{"compound": "Ca3Pt8Bi", "space_group": "R3m", "method": "r2SCAN meta-GGA", "orbital-resolved DOS at E_F for Ca 3d (eV⁻¹ per Ca atom)": 0.19, "orbital-resolved DOS at E_F for Pt 5d (eV⁻¹ per Pt atom)": 0.46, "orbital-resolved DOS at E_F for Bi 6s (eV⁻¹ per Bi atom)": 0.011, "orbital-resolved DOS at E_F for Bi 6p (eV⁻¹ per Bi atom)": 0.90}
{"compound": "monoclinic Cs3Rb2KI6", "space_group": "C2/m", "method": "r²SCAN+rVV10", "occupation n_5p per I atom": 5.8, "occupied I 5p band center relative to the valence band maximum [eV]": -0.41}